First-principles data

1. trigonal Co6Ni5Rh in No. 156, -0.8% uniaxial strain along [0001]: PBE unit cell dimension a 2.536 Å, lattice parameter c 24.18 Å, calculated density 9.243 g/cm^3, avg. NN distance rNN 2.463 Å, shortest center-to-vertex distance in the Rh coordination polyhedron 2.536 Å, longest center-to-vertex distance in the Rh coordination polyhedron 2.615 Å
2. HfN in P63/mmc, -1% biaxial strain in the (0001) plane: PBEsol unit cell dimension a 3.099 Å, lattice parameter c 5.427 Å, calculated density 14.16 g/cm^3, avg. NN distance rNN 2.246 Å, shortest center-to-vertex distance in the Hf coordination polyhedron 2.246 Å, longest center-to-vertex distance in the Hf coordination polyhedron 2.246 Å [experiment: unstrained HfN (Fm-3m): density 14 g/cm³]